Simulation summary

[PBE+D3] ordered AlSe0.5S0.5, free-standing 2D crystal, biaxially strained in plane by +1.5%: IP = 5.9 eV